Crystal & Symmetry & System & Method & Remark & Result \\
\hline
MgPb$_{3}$S$_{4}$ & Pmm2 & - & DFT (PBEsol) & doubtful: the gap is so narrow that the bands may be inverted & m$_{h}$* (harmonic average over directions) 0.105 m₀ \\
C$_{4}$H$_{9}$N$_{7}$ & P2$_{1}$/m & under 4 GPa pressure & r²SCAN+D3(BJ) & doubtful & m$_{h}$* (harmonic average over directions) 6.684 m₀ \\
Zn$_{2}$BaO$_{3}$ & Immm & - & optB88-vdW & - & m$_{h}$* (harmonic average over directions) 0.961 m₀; arithmetic mean of the Voigt and Reuss shear moduli 52.53 GPa; Young's modulus (Voigt–Reuss–Hill average) 137.3 GPa; ν (Hill average) 0.307; aggregate compressional wave velocity V$_{P}$ 5.412 km s⁻¹ \\
rhombohedral potassium niobate & R3m & ε$_{biax}$ = -4.5% in the (11$\bar{2}$0) plane, all other strains zero & WC & doubtful & m$_{h}$* (harmonic average over directions) 1.318 m₀ \\
InB$_{4}$PSb$_{4}$ & I$\bar{4}$ & - & DFT (r2SCAN) & - & m$_{h}$* (harmonic average over directions) 0.220 m₀ \\
Sr2Zr3O8 & C2/m & - & DFT (PBEsol) & - & m$_{h}$* (harmonic average over directions) 2.192 m₀ \\
InLaS$_{2}$ & R$\bar{3}$m & -1.5% equibiaxial strain in (0001) & DFT (r2SCAN) & - & m$_{h}$* (harmonic average over directions) 0.391 m₀; energy difference ΔE with respect to the unstrained lattice 3.213 meV per atom; avg. in-plane stress (+ = tension) -1.159 GPa \\
ZnCdMg$_{4}$S$_{6}$ & P2/m & under 8 GPa pressure & r²SCAN+D4 & - & m$_{h}$* (harmonic average over directions) 0.720 m₀ \\